We ran GGA-PBEsol on intermetallic TiZn2Ga [P4/mmm] and found that its Debye temperature (elastic) is 443.9 K.
When intermetallic AgZrRuRh [F-43m] is calculated with PET-OMat-S (machine-learned potential), the ΔEf is -0.1 eV per atom.
We ran GGA-PBEsol on intermetallic LaPdGa5 [P4/mmm] (remark: doubtful) and found that its near-Fermi-level density of states (DOS, window half-width ≈ 0.2 eV) is 0.446 states/eV per atom.
We ran r²SCAN on intermetallic SrMg2Sn2 [I4/mmm] (remark: without LO-TO splitting) and found that its highest optical phonon frequency at Γ is 299 cm^-1.